Simulation summary

crystal  space group  case  theory  remark  result
Pd6SnTe2  Cm  Ga dopant on a Sn site, 1-in-4 replacement  rev-vdW-DF2  -  density of states N(E) averaged over approximately EF ± 0.4 eV 0.443 states/eV per atom
Ba8Mg(101)  I4/mmm  9.0 Å thick film  BEEF-vdW  -  work function φ 2.47 eV
TaNb2Mo3  Pmma  -  r2SCAN+SOC  doubtful: it includes the strain energy of another functional's geometry  heat of formation -0.09 eV/atom
Zr2VPt  P4/mmm  neutral vanadium vacancy, 32-atom supercell, referenced to the pure elements  SevenNet-l3i5 (machine-learned potential)  -  formation energy 1.33 eV
Nb2CuAl3  P63/mmc  Pd dopant on a Cu site, 16.7% Pd doping  PBEsol  -  density of states N(E) averaged over approximately EF ± 0.4 eV 0.377 states/eV per atom
La2NiRuO6  P21/c  Fe substituting for Ni, 1 in 4  r2SCAN+rVV10  -  ΔE_sub -0.79 eV
Ag2TeS2Se  Cmc21  -  HSE06  -  V/N 27.5 Å^3/atom
stannite Cu2ZnGeS4  -  Ti dopant on a Zn site, 1-in-5 replacement  r²SCAN  -  a-axis lattice constant 5.315 Å; lattice parameter c 10.58 Å; average distance from the impurity site to the 4 nearest atoms 2.327 Å; atomic volume change ΔΩ/Ω0 0.861 %
Zr2Fe3Ni  R-3m  neutral Fe-on-Ni antisite defect, 24-atom host supercell  PBEsol  not the ground state  mean outward NN displacement Δr around the defect -0.013 Å; max. displacement of host atoms 0.019 Å
MnCo2Se6  C2/m  two-dimensional structure, 2L  r2SCAN+rVV10  -  density of states N(E) averaged over approximately EF ± 0.2 eV 0.388 states/eV per atom; spin polarisation of the electronic states near the Fermi level 12.22 %; largest single-site spin moment (m_max) 3.142 Bohr magnetons
Ag2CuAl2  R-3m  neutral Al-on-Ag antisite defect, 35-atom supercell, referenced to the pure elements  PBEsol  -  formation energy -0.23 eV
CrMoCN  P-3m1  -  PET-OMat-S (machine-learned potential)  -  B0 361 GPa
rock salt ZrN  Fm-3m  -  optB88-vdW  -  density of states N(E) averaged over approximately EF ± 0.4 eV 0.340 states/eV per atom
BaNiGe  Pnma  Si dopant on a Ge site, 1-in-8 replacement  PBEsol  -  ΔE_sub 0.05 eV
ordered Sn0.2Ge0.6Si0.2  Cm  -  vdW-DF3-opt2  -  calculated highest occupied to lowest unoccupied eigenvalue gap 0.104 eV
BaNbP2O8  C2/m  neutral native O interstitial, 36-atom supercell, referenced to the pure elements  optB88-vdW  doubtful: it includes the strain energy of another functional's geometry  formation energy -3.24 eV
ZrTiZnGa  I-4m2  Li substituting for Ga, 12.5% Li  r²SCAN  -  density of states N(E) averaged over approximately EF ± 0.4 eV 0.736 states/eV per atom
FeCl4  Cmmm  neutral Cl vacancy (1-fold site), 40-atom host supercell  HISS  -  calculated widest band gap in the vicinity of the Fermi level 1.006 eV; calculated highest occupied to lowest unoccupied eigenvalue gap 1.006 eV; total spin moment per cell 3 Bohr magnetons; largest single-site spin moment (m_max) 4.093 Bohr magnetons
Cs4Au3Ag  Pmm2  neutral Au vacancy (site 3 of 3), 32-atom host supercell  r²SCAN  -  max. displacement of host atoms 0.139 Å
Hf2Zr3Sb3  P63/mcm  Ta dopant on a Hf site, 1-in-8 replacement  MS1  -  density of states N(E) averaged over approximately EF ± 0.4 eV 0.803 states/eV per atom
KHBr2  I4/mcm  Cl dopant on a Br site, 1-in-16 replacement  TASK  -  calculated widest band gap in the vicinity of the Fermi level 7.197 eV; calculated highest occupied to lowest unoccupied eigenvalue gap 7.197 eV
Sr2PdAg  P4/mmm  K dopant on a Sr site, 1-in-16 replacement  MACE-MPA-0 (machine-learned potential)  -  ΔE_sub 1.10 eV
W2Ru5Cu  Amm2  -  PET-OMAD-S (machine-learned potential)  -  V/N 13.6 Å^3/atom
FeSi-type RuGe  -  -  MACE-MPA-0 (machine-learned potential)  -  V/N 14.6 Å^3/atom